First-principles data

| formula | space group | system | theory | remark | specific surface energy [J/m2] | experimental value |
|---|---|---|---|---|---|---|
| MoSeS (molybdenum sulfide selenide) | P3m1 | (01-13) surface | r2SCAN+rVV10 | may be polar | 1.2 | - |
| CuZnBeGaS4 | P2221 | (120) surface, another cut | r2SCAN+rVV10 | - | 0.8 | - |
| Pd2HfGa | P63/mmc | (10-11) surface | GGA-PBEsol | - | 1.9 | - |
| GeS2 (germanium disulfide) | I-43m | (211) surface | r2SCAN+rVV10 | - | 0.5 | - |
| BaCaSiO4 | Pnma | (100) surface | r²SCAN | perhaps lowered by a distortion | 0.8 | - |
| AcAs2Cu(130) surface | Imm2 | - | r2SCAN+rVV10 | - | 1.1 | - |
| C51S | R3 | (0001) surface | r²SCAN | may be polar | 3.7 | - |
| umangite (Cu3Se2) | - | (102) surface | r²SCAN | - | 0.4 | - |
| ZrZn5 | F-43m | (110) surface | r²SCAN | perhaps lowered by a distortion | 0.7 | - |
| ordered In2Se2.5S0.5(401) surface | C2/m | - | r2SCAN+rVV10 | - | 0.4 | - |
| N36Na11Zr24(001) surface | Cm | - | r²SCAN | - | 1.4 | - |
| Ni4SnGe | Pmn21 | (010) surface, no spin | r²SCAN | - | 1.2 | - |
| Bi2HgSn(011) surface | Pmmn | - | r2SCAN+rVV10 | - | 0.5 | - |
| Ca5Pd24Ag3 | Cmm2 | (001) surface | r²SCAN | - | 1.4 | - |
| O2TaTi3(0001) surface | P-6m2 | - | r²SCAN | - | 1.8 | - |
| Li3Sn(331) surface | Fm-3m | - | r²SCAN | perhaps lowered by a distortion | 0.7 | - |
| CdLu5O18Sc5Si(100) surface | Pc | - | r²SCAN | - | 1.3 | - |
| Ca2O5Sc2(100) surface | Pnma | - | r2SCAN+rVV10 | - | 1.6 | - |
| Ag2SeS | I-42d | (101) surface | r²SCAN | - | 0.1 | - |
| beta-B2O3 | Cmc21 | (310) surface | r²SCAN | - | 0.8 | B2O3 (phase not stated): mean surface energy = 0.096 J/m² (solid) |
| AsMnPd15S15(111) surface | P1 | - | r²SCAN | - | 0.8 | - |
| TlBi2 | P6/mmm | (21-31) surface | r2SCAN+rVV10 | - | 0.5 | - |
| CuSiAsS | R3m | (11-20) surface | r²SCAN | - | 0.6 | - |
| Zn3BeSe4 | I-42m | (102) surface | r2SCAN+rVV10 | - | 0.6 | - |